HSE06@PBE run on ferroelectric lithium tantalate (space group R3c, #161) finished: theoretical widest DOS gap near the Fermi level EF = 5.675 eV, theoretical gap between the highest occupied and lowest unoccupied levels = 5.675 eV; vs lab value: band gap 4.8 eV